First-principles data

GGA-PBEsol run on CdHgZn₂Te₄ in P3m1, trigonal finished: E_f = -0.31 eV/atom
r²SCAN run on CrNbTe4 in Cmmm (remark: doubtful: it includes the strain energy of another functional's geometry) finished: E_f = -0.27 eV/atom
GGA-PBEsol run on MoN in P6₃/mmc, hexagonal finished: E_f = -0.60 eV/atom [experimental value: MoN (phase not stated): formation enthalpy -70 kJ/mol]
GGA-PBE run on Mg4SiGe3N8 in P1 finished: E_f = -0.63 eV/atom